{"compound": "a rearranged form of amorphous InGaZnO4 with OH, after adsorbing 6.9 HCl per nm²", "system": "1.16 nm² cell", "method": "r2SCAN+rVV10", "remark": "a rebuilt layer, which a real surface needn't reach; from a provisional projection; one patch of a glass that a learned potential made", "mean ICOHP of the intact back bonds to Ga, In, Zn before the modification (surface O bonded to 1 H of the added atoms) [eV]": -5.25, "mean ICOHP of the intact back bonds to Ga, In, Zn after the modification (surface O bonded to 1 H of the added atoms) [eV]": -4.26}